{"formula": "magnesium monoxide", "case": "vacancy–N complex (V_{O}–N_{O}), charge +2, spin 1/2, about C2 symmetry, nucleus: O with 6 Mg at 2.06 to 2.18 Å, 2.89 Å from the atom with the most spin, mean of 2 alike", "xc": "DFT-HSE06", "principal ¹⁷O hyperfine value (smallest in size) [MHz]": -0.74, "principal ¹⁷O hyperfine value (middle in size) [MHz]": -0.87, "principal ¹⁷O hyperfine value (largest in size) [MHz]": -14.4, "core-polarization part of the isotropic ¹⁷O hyperfine coupling [MHz]": 3.49}
{"formula": "CH3CCH* → CH2CCH* + H* on the Al-terminated NiAl(100) surface", "xc": "optB88-vdW//rev-vdW-DF2", "remark": "not checked against measurements", "reaction energy (each species adsorbed separately) [eV]": -0.27}
{"formula": "GaN(0001) with NH2 on three of every four top Ga atoms and NH3 on the fourth, with adsorbed TaCl5", "case": "0.95 intact molecules per nm²", "xc": "r2SCAN+rVV10", "remark": "the slab has an unscreened polarization field", "deformation energy of the surface [eV]": 0.61, "deformation energy of the adsorbate [eV]": 0.74, "interaction energy of the deformed adsorbate and surface [eV]": -2.05, "nonlocal dispersion term of the adsorption energy [eV]": -0.51, "zero-point energy change on adsorption [eV]": 0.02, "highest harmonic wavenumber of the adsorbate [cm-1]": 414}
{"formula": "otherwise unpassivated GaP(110) surface", "case": "reaction PHC(CH3)3* → PH* + H* + CH2C(CH3)2(g) (β-hydride elimination; the group's β H atom goes to a surface P atom that is bonded to its site) at two bonded surface atoms (Ga-PHC(CH3)3 and P-H), 1.25 nm² surface cell", "xc": "HSE06-D3(BJ)//r2SCAN+rVV10", "remark": "not checked against measurements", "activation barrier [eV]": 2.77, "reverse barrier (from the adsorbed products) [eV]": 1.56}
{"formula": "V_O–2H complex near the interface of a-ZrO2 on a-Al2O3", "case": "z = 0.1 Å into amorphous Al2O3, with z = 0 at interface 1", "xc": "DFT-HSE06", "remark": "one site in one model; shallow levels aren't counted; the passivant doesn't stay bonded at the defect; the defect moves or rebonds away from this site; a nearby site is lower; a lower state of another sort isn't counted; its depth differs with its charge", "stable charge with the Fermi level at the VBM of amorphous ZrO2 [e]": 4, "stable charge with the Fermi level at the CBM of amorphous ZrO2 [e]": 0.00}
{"formula": "HfO2(001) (monoclinic, clean surface)", "case": "Cl atom (bonded to Si, and to 2 Hf of the surface; one of 2 alike) of intact adsorbed SiCl4, adsorbate coverage of 0.95 per nm²", "xc": "r2SCAN ΔSCF on r2SCAN+rVV10 geometries", "remark": "its lab check passed, but had no case like this; the surface is metastable, as it has a lower form; at best metastable, as a reacted form is lower", "core-level Cl 2p3/2 binding energy (from the vacuum level of the adsorbate-free surface, calibrated to one measured line) [eV]": 204.66}
{"formula": "aluminium nitride", "case": "Ti–Ge complex (Ti_{Al}–Ge_{Al}), charge -1, spin 1/2, about Cs symmetry, nucleus: N with 3 Al at 1.80 to 2.00 Å and 1 Ti at 1.88 Å, 1.88 Å from the atom with the most spin", "xc": "DFT-HSE06", "net p spin on the atom (in its PAW sphere) [electrons]": -0.016}
{"formula": "near-interfacial V_O defect with one H atom added, a-ZrO2 on a-SiO2", "case": "z = 0.3 Å into amorphous ZrO2, with z = 0 at interface 1", "xc": "DFT-HSE06", "remark": "one site in one model; not checked against measurements", "binding energy (positive if bound) relative to a free H atom (charge +1 before and after) [eV]": 4.04, "binding energy (positive if bound) relative to a free H atom (charge 0 before and after) [eV]": 1.95}
{"formula": "ordered Hf0.5Zr0.5O2", "sg": "Pc", "case": "Mn on the Hf site, polar orthorhombic phase, Hf and Zr in alternate (001) planes, charge +1, spin 2, about C1 symmetry, nucleus: O with 2 Hf at 2.01 to 2.23 Å and 1 Zr at 2.16 Å, 4.01 Å from the atom with the most spin", "xc": "DFT-HSE06", "remark": "a state with opposed spins is lower; the ground state is unsure", "isotropic ¹⁷O hyperfine coupling a [MHz]": -2.37, "axial ¹⁷O hyperfine coupling b (A∥ = a + 2b) [MHz]": -2.23, "quadrupole coupling eQVzz/h of ¹⁷O [MHz]": 1.73, "field-gradient asymmetry η": 0.53, "net spin on the atom (in its Voronoi cell) [electrons]": 0.047, "net s spin on the atom (in its PAW sphere) [electrons]": 0.002}
{"formula": "IGZO", "sg": "R3m", "case": "Sn on the Ga site, modeled as ordered, q = +1 defects at 1E20/cm³, no phonon scattering by electrons or holes", "xc": "PBEsol (partly with r2SCAN force constants) + T-matrix and Boltzmann transport", "remark": "the same calculation in r2SCAN missed its lab check on dopants that give free carriers; the defect's scattering is probably a little low; the real, disordered material conducts heat much less well", "lattice thermal conductivity at 300 K (along c) [W/(m K)]": 16.1}
{"formula": "Ag diffusion along the Σ11 (113)[1-10] symmetric tilt grain boundary in fcc Rh", "xc": "DFT-PBEsol", "remark": "the same calculation in r2SCAN missed its lab check", "energy of the substitutional Ag above the most stable state of Ag there [eV]": 0.00, "energy of the pair of substitutional Ag and a vacancy on Rh sites above the most stable state of Ag there [eV]": 1.43}
{"formula": "surface-fluorinated rutile-type SnO2(110) with an areal F density of 9.3 nm⁻²", "case": "ligand transfer F* + Hhfac → hfac* + HF, which hands hfac to a top Sn atom (originally bonded to 5 O and 1 F), 1.29 nm² surface cell", "xc": "RPBE//r2SCAN+rVV10", "remark": "r2SCAN+rVV10 missed its lab check on barriers; a lower path may exist; sensitive to the slab's thickness", "activation barrier (from the adsorbed state) [eV]": 1.51, "transition-state energy (relative to the separated reactants) [eV]": 1.85, "reverse barrier (from the adsorbed products) [eV]": 0.34}
{"formula": "(110) surface of germanium with every outermost atom terminated by a single hydrogen atom", "case": "etch step (*Ge)(*GeH)2GeF + HCl(g) → (*GeH)2GeClF + *GeH (HCl breaking the Ge-Ge back bond), 1.36 nm² surface cell", "xc": "transition-state theory on rev-vdW-DF2//r2SCAN+rVV10", "remark": "r2SCAN+rVV10 missed its lab check on barriers", "log10 of the rate of crossing the barrier in s⁻¹ (from the gas at 1 Torr, per free site, 25 °C)": -19.4, "log10 of the rate of crossing the barrier in s⁻¹ (from the gas at 1 Torr, per free site, 250 °C)": -9.6, "log10 of the rate of crossing the barrier in s⁻¹ (from the gas at 1 Torr, per free site, 600 °C)": -4.3, "log10 of the rate constant of crossing the barrier in s⁻¹ (from the adsorbed state, 25 °C)": -14.7, "log10 of the rate constant of crossing the barrier in s⁻¹ (from the adsorbed state, 250 °C)": -3.1, "log10 of the rate constant of crossing the barrier in s⁻¹ (from the adsorbed state, 600 °C)": 3.1}
{"formula": "Ruddlesden-Popper form of Ba5Ti4O13", "case": "stress-free, space group Fmm2, the ideal Ruddlesden-Popper cell's axes a ≤ b", "xc": "DFT-PBEsol", "lattice constant a [Å]": 4.001, "lattice constant b [Å]": 4.001, "lattice constant c [Å]": 36.901, "volume per formula unit [Å³]": 295.33}
{"formula": "the aqueous cleavage of the Si-O bond of Si(OSiH3)F2-OSiH3 (a cluster model of SiO2) by water", "case": "6 further explicit waters, in pure water, associative path", "xc": "LC-ωPBE-D3(BJ)/SMD//B3LYP-D4", "remark": "this method missed its lab check; in ωB97M-V/SMD it lies below a neighboring minimum, so is no barrier from that side", "Gibbs energy of the second transition state relative to the separated reactants (2 H transfers, 25 °C) [kJ/mol]": 19.8}
{"formula": "oxygen vacancy near the HfO2/GaN(0001) interface", "case": "0.8 Å into the amorphous HfO2 from interface 1, the Ga face, (0001), of GaN against HfO2, at a site bonded to 1 Ga + 2 Hf, Fermi level at the VBM of GaN, against O2 molecules", "xc": "DFT-HSE06", "remark": "one site in one model; not checked against measurements", "formation energy (charge -1) [eV]": 9.23, "formation energy (charge -2) [eV]": 13.47}